Computed values

## amorphous indium gallium zinc oxide with an atomic ratio of In:Ga:Zn = 2:1:3, O atom (bonded to 2 In and 2 Zn at 1.97 to 2.19 Å), sample 7, generated by quenching, no defect introduced
HSE06 on r2SCAN geometries results
remark: such values missed their lab check; a learned potential made the glass
¹⁷O quadrupole coupling constant (C_Q): -2.77 MHz

## amorphous oxide of Ga and Zn in the atomic ratio 2:1, O atom (bonded to 2 Ga and 1 Zn; 3.79 Å from the defect) at interstitial H (charge -1; as a hydroxyl; nearest metals Ga at 2.4 Å, Ga at 2.6 Å, Ga at 2.9 Å, Zn at 3.0 Å and Ga at 3.1 Å)
LAK on r2SCAN geometries results
remark: such values missed their lab check; a learned potential made the glass; metals trap two of the electrons
¹⁷O quadrupole coupling constant (C_Q): 4.94 MHz

## amorphous oxide of In and Ga in the atomic ratio 1:5, O atom (bonded to 2 Ga at 1.78 to 1.80 Å), sample 3, generated by quenching, no defect introduced
DFT-r2SCAN results
remark: such values missed their lab check; a learned potential made the glass
¹⁷O quadrupole coupling constant (C_Q): 4.47 MHz
quadrupolar asymmetry parameter η<sub>Q</sub>: 0.77

## glassy Ga<sub>2</sub>O<sub>3</sub>, O atom (bonded to 3 Ga; 3.04 Å from the defect) at interstitial H (charge +1; as a hydroxyl; nearest metals Ga at 2.3 Å, Ga at 2.4 Å, Ga at 2.7 Å, Ga at 2.7 Å and Ga at 3.0 Å)
DFT-r2SCAN results
remark: such values missed their lab check; a learned potential made the glass
¹⁷O quadrupole coupling constant (C_Q): 3.24 MHz
quadrupolar asymmetry parameter η<sub>Q</sub>: 0.49